First-principles data

* LiGeAs in R3m, No. 160: DFT (LDA) electronic density of states near the Fermi level (within about 0.4 eV) 0.121 states/eV per atom
* ZrAuGa in P-6m2, No. 187: DFT-HSE06 electronic density of states near the Fermi level (within about 0.4 eV) 0.240 states/eV per atom
* CoGe2 (cobalt digermanide) in Cmce, No. 64, (001) in-plane biaxial strain of +0.75%: r2SCAN+SOC electronic density of states near the Fermi level (within about 0.4 eV) 0.401 states/eV per atom
* HfTi4Se10 in P-3m1: r2SCAN+rVV10 electronic density of states near the Fermi level (within about 0.4 eV) 0.274 states/eV per atom
* Dy2Pt2BiSb in P-4m2, No. 115: DFT-PBEsol electronic density of states near the Fermi level (within about 0.4 eV) 1.885 states/eV per atom, spin polarization near the Fermi level -87.79 %, maximum local spin moment 4.794 μB, E_mix (ref. DyPtSb and DyPtBi, both F-43m) -9.355 meV/atom
* ordered W0.75Mo0.25Ta2 in Immm, No. 71, P = 16 GPa: LDA (VWN) electronic density of states near the Fermi level (within about 0.4 eV) 0.888 states/eV per atom
* ScPt2Cd in Fmmm, No. 69: DFT-HSE06 electronic density of states near the Fermi level (within about 0.4 eV) 0.277 states/eV per atom, frequency of the highest optical mode at Γ in the computed cell 274.0 cm^-1
* LaScSb in P4/nmm, No. 129: BEEF-vdW electronic density of states near the Fermi level (within about 0.4 eV) 1.290 states/eV per atom
* Zr2Au in C2/m, No. 12: MS-PBEl electronic density of states near the Fermi level (within about 0.4 eV) 0.645 states/eV per atom
* HfAg in P4/nmm: v2-sregTM electronic density of states near the Fermi level (within about 0.4 eV) 0.512 states/eV per atom
* ordered Al3Mo0.5W0.5Co2 in I4/mmm, No. 139: BEEF-vdW electronic density of states near the Fermi level (within about 0.4 eV) 0.620 states/eV per atom, spin polarization near the Fermi level 9.05 %, maximum local spin moment 0.286 μB
* V2Cr2Mo in Amm2, No. 38: DFT (LDA) electronic density of states near the Fermi level (within about 0.4 eV) 0.748 states/eV per atom